Calculated properties

the reaction SiH2Cl2* → SiHCl2* + H* on Si-terminated tetragonal WSi2(112) precovered with 14.5 Si per nm² (1.24 nm² cell) was studied in harmonic transition-state theory on r2SCAN+rVV10//rev-vdW-DF2 (remark: the same calculation in rev-vdW-DF2 missed its lab check on clean surfaces' barriers; the surface itself rearranges; the layer rearranges into a lower form than its reference; an adsorbed state may be short-lived; the search may have missed a lower arrangement of the layer), where its log10 of the forward rate constant in s⁻¹ (200 °C) equals 8.2, its log10 of the forward rate constant in s⁻¹ (300 °C) equals 8.8 and its log10 of the forward rate constant in s⁻¹ (400 °C) equals 9.2.